Calculations on the gas-phase dissociation Hdmae → (CH3)2NCHCH2OH + H (parent molecule: 2-dimethylaminoethanol) with r2SCAN-D4//ωB97X-D3(BJ) (remark: not checked against measurements) yield an energy required to break the bond at T = 0 K of 3.65 eV.

Calculations on the reaction of Si(SiH3)(OH)2-SiH3 with H2O2/HF in water (Si-Si bond oxidation, silicon cluster model) (3 further explicit waters, etchant at 1 mol/L, its parts already together, multistep oxidation) with ωB97M-V/SMD//B3LYP-D4 (remark: this method missed its lab check) yield an activation free energy at 25 °C (largest rise from the reactants or any earlier minimum) of 89.4 kJ/mol and a log₁₀(k_TST/s⁻¹) per bond (25 °C, [preassociated etchant] = 1 M) of -2.9.

With DFT (r2SCAN), we obtain for the 180° DW parallel to (10-10) in R3c LiNbO3 (the X wall, at -3% biaxial strain across the polar axis) a domain wall width 2ξ from a tanh fit of 1.9 angstrom.

With DD-RSH-CAM, we obtain for Er on La's site in hexagonal La2O3 (P-3m1) (remark: the carriers may be the host's own; a charge may not be stable; a further charge may be stable) a max. stable charge state q of 2 e.

With LAK + Landauer transport, we obtain for Cu substituting for Al at the Σ3 (112)[1-10] symmetric tilt grain boundary in L12 Al3Sc (1.22 solute atoms per nm²) (remark: the same calculation in r2SCAN missed its lab check on pure metals' clean boundaries; the solute hardly binds there; the solute's site lies off the boundary plane; may not be converged) a solute contribution to the specific grain boundary resistance of 0.21 fΩ m², a RA product of 1.98 fΩ m², a mean electron reflectivity of 52.7 % and a Landauer conductance per unit area of 0.2653 ×10¹⁵ S/m².

With RPBE//rev-vdW-DF2, we obtain for the dissociation of adsorbed HCOOH into adsorbed HCOO and H on Mo(110) with 1.7 preadsorbed ethylbenzene molecules per nm² (1.75 nm² cell, PhEt: ethylbenzene) (remark: not checked against measurements; the search may have missed a lower arrangement of the layer) an energy change of the surface reaction, each species adsorbed on its own of -1.17 eV.

With r2SCAN ΔSCF on HSE06 geometries, we obtain for an N atom (bonded to 2 Si at 1.72 Å and 1 Ga at 1.89 Å; 4.9 Å from the defect's centre; 1.1 Å into the amorphous Si3N4 from the interface at the metal face (0001) of Al0.25Ga0.75N) at interstitial H (charge -1; 4.9 Å into the amorphous Si3N4 from the interface at the metal face (0001) of Al0.25Ga0.75N) in a stack of Si3N4 on the polar faces of Al0.25Ga0.75N (remark: atoms' shifts narrowly missed their lab check; one small model of the interface; includes this model's interface dipole) a ΔEB(N 1s) with respect to the mean EB inside the Al0.25Ga0.75N without the defect of -0.76 eV.

With PBE0-D3(BJ), we obtain for the gas-phase reaction WCl5(NH3) → WCl5 + NH3 a W-N bond distance to the departing ligand in the reactant complex of 2.258 angstrom, a total bond order to the leaving ligand (Wiberg-Mayer analysis) of 0.40, a relaxed force constant of the breaking bond of 135 N/m, a Bader charge of the leaving ligand in the reactant of 0.15 e and a non-ZPE-corrected dissociation energy to fragments in their unrelaxed geometries of 170 kJ/mol.